We ran r2SCAN+U on Ca2MnO3 (No. 164) and found that its elastic constant (C11) is 225 GPa, its elastic constant (C12) is 90.4 GPa, its elastic constant (C13) is 75.5 GPa, its elastic constant (C33) is 232 GPa, its elastic constant (C44) is 69.8 GPa and its elastic constant (C14) is -12.5 GPa.
We ran r²SCAN on Ca2CuNSe (No. 123) and found that its field gradient Vzz (Se) is -5.85 ×10²¹ V/m² and its field gradient's asymmetry (Se) is 0.00.
When K2TbDySe4 (P2/m) is calculated with r2SCAN+rVV10, the formation energy is -2.1 eV per atom.
When KCo2SbCl8 (R-3) is calculated with r2SCAN+U+rVV10 shifted to the HSE06 gap, the refractive index at long wavelengths is 1.93, the electronic permittivity is 3.72, the refractive index at 589 nm is 2.00, the birefringence at long wavelengths is 0.020, the birefringence at 589 nm is 0.024 and the Abbe number is 17.
We ran r2SCAN+U on CoPa2SnO8 (No. 65) and found that its net magnetic moment is 0.0 μB per atom.
We ran HSE06 on MgAlF5 (Immm) and found that its computed band gap is 9.3 eV.
When BaPbGeO4 (No. 19) is calculated with r2SCAN shifted to the HSE06 gap + spin-orbit coupling, the refractive index at 589 nm (along a) is 2.01, the refractive index at 589 nm (along b) is 2.01 and the refractive index at 589 nm (along c) is 2.03.
We ran r²SCAN on CdInSiF6 (C2) and found that its computed band gap is 0.0 eV.
We ran r2SCAN+rVV10 on Fr2TlYI6 (No. 225) and found that its formation energy is -1.5 eV per atom.
We ran r2SCAN+rVV10 on antifluorite potassium hexabromoiridate(IV) (remark: metallic, and in good metals electrons carry most of the heat) and found that its bulk over shear modulus is 3.08, its longitudinal sound speed is 2.52 km/s, its transverse sound speed is 1.20 km/s, its mean sound speed is 1.35 km/s, its Debye temperature is 131 K and its minimum lattice thermal conductivity is 0.29 W/(m K).
When Ba5PdSe4 (No. 139) is calculated with r2SCAN+rVV10, the computed least direct gap is 0.65 eV.
When PrNHCl (No. 186) is calculated with r²SCAN, the distance to the next valence band is 0.00 eV.
We ran HSE06 on Cs3Sc(AsO4)2 (No. 164) and found that its computed least direct gap is 6.04 eV and its computed band gap with spin-orbit coupling is 5.84 eV.
We ran r²SCAN on Fe3CoNi2 (Cmmm) and found that its site moments (Co) is 1.85 μB.
When Rb2Li2SrF7 (No. 12) is calculated with r2SCAN shifted to the HSE06 gap, the refractive index at 589 nm (at 40° from c) is 0.33, the refractive index at 589 nm (along b) is 1.26 and the refractive index at 589 nm (at 48° from a) is 1.35.
When Mg4Ni3In8 (No. 115) is calculated with r²SCAN, the states at the Fermi level per eV per atom of its element (Ni 3d) is 0.60, the states at the Fermi level per eV per atom of its element (In 5s) is 0.12 and the states at the Fermi level per eV per atom of its element (In 5p) is 0.39.